Simulation summary

Sc3Bi2 (R-3m)
functional: r2SCAN
E_f: -0.57 eV per atom

Ti2ZrMoN4 (P-6m2)
functional: r2SCAN
E_f: -1.31 eV per atom

PdHgS2 (P3m1)
functional: PBEsol
E_f: -0.18 eV per atom

CdAsP (P3m1)
functional: vdW-DF3-opt2
E_f: 0.12 eV per atom